Relaxed structures from a DFT study of hexafluoroacetylacetone (enol) adsorbed on bare TiN(111), ending in Ti

They can include metastable forms and reference structures, such as a clean host or a free molecule. Learned potentials proposed many of the starting structures, and made any amorphous part.

A slab (C5F6H2N36O14Ti48), relaxed in vdW-DF2 with the first 48 atoms held:
111
Lattice="10.6041 0 0 -5.3021 9.1834 0 0 0 29.7192" pbc="T T F"
O 1.768 0 5.124
O 7.069 0 5.124
O -0.883 1.531 5.124
O 4.418 1.531 5.124
O 1.768 3.061 5.124
O 7.069 3.061 5.124
O -0.883 4.592 5.124
O 4.418 4.592 5.124
O -3.535 6.122 5.124
O 1.768 6.122 5.124
O -0.883 7.653 5.124
O 4.418 7.653 5.124
Ti 3.534 0 6.098
Ti 8.837 0 6.098
Ti 0.883 1.531 6.098
Ti 6.186 1.531 6.098
Ti -1.768 3.061 6.098
Ti 3.534 3.061 6.098
Ti 0.883 4.592 6.098
Ti 6.186 4.592 6.098
Ti -1.768 6.122 6.098
Ti 3.534 6.122 6.098
Ti -4.418 7.653 6.098
Ti 0.883 7.653 6.098
N 0 0 7.348
N 5.302 0 7.348
N 2.651 1.531 7.348
N 7.953 1.531 7.348
N 0 3.061 7.348
N 5.302 3.061 7.348
N -2.651 4.592 7.348
N 2.651 4.592 7.348
N 0 6.122 7.348
N 5.302 6.122 7.348
N -2.651 7.653 7.348
N 2.651 7.653 7.348
Ti 1.768 0 8.597
Ti 7.069 0 8.597
Ti -0.883 1.531 8.597
Ti 4.418 1.531 8.597
Ti 1.768 3.061 8.597
Ti 7.069 3.061 8.597
Ti -0.883 4.592 8.597
Ti 4.418 4.592 8.597
Ti -3.535 6.122 8.597
Ti 1.768 6.122 8.597
Ti -0.883 7.653 8.597
Ti 4.418 7.653 8.597
N 3.538 0.005 9.863
N 8.835 0.004 9.857
N 0.886 1.533 9.86
N 6.186 1.53 9.87
N 3.542 3.065 9.859
N 8.838 3.055 9.863
N 0.881 4.593 9.863
N 6.189 4.588 9.857
N -1.764 6.126 9.864
N 3.534 6.128 9.855
N -4.414 7.656 9.852
N 0.874 7.658 9.867
Ti 10.593 0.004 11.112
Ti 7.944 1.52 11.143
Ti 2.652 1.554 11.104
Ti 0.015 3.047 11.134
Ti 5.314 3.064 11.146
Ti -2.639 4.584 11.131
Ti 2.651 4.589 11.107
Ti -0.006 6.126 11.148
Ti 5.311 6.12 11.096
Ti -2.637 7.662 11.12
Ti 2.63 7.667 11.138
Ti -0.017 9.179 11.138
N -3.521 6.101 12.342
N 4.385 7.644 12.319
N 1.753 -0.001 12.364
N 9.713 1.534 12.394
N 4.439 1.556 12.406
N 1.758 3.094 12.38
N 7.093 3.079 12.404
N -0.881 4.604 12.399
N 4.423 4.598 12.394
N 1.764 6.116 12.374
N -0.883 7.638 12.432
N 1.794 9.166 12.419
Ti 6.269 1.509 13.542
Ti -1.737 3.08 13.503
Ti 0.875 4.629 13.514
Ti 6.173 4.591 13.529
Ti 3.51 6.132 13.477
Ti 6.125 7.57 13.484
Ti 8.987 -0.001 13.583
Ti 3.511 0.061 13.563
Ti 0.93 1.498 13.554
Ti 3.471 3.036 13.556
Ti -1.831 6.151 13.563
Ti 0.91 7.68 13.554
F 5.366 3.106 14.778
O 0.052 9.16 14.805
C 2.612 1.656 14.936
O -2.827 7.879 14.867
C -5.064 8.974 15.092
C -4.063 8.071 15.565
H 5.248 0.084 15.765
H 4.727 9.074 15.825
C 2.874 1.898 16.212
F 7.008 6.073 16.833
F 3.963 1.433 16.928
C -4.058 7.374 16.901
F 2.132 2.602 17.103
F 5.299 7.338 17.465
F -3.224 8.027 17.793
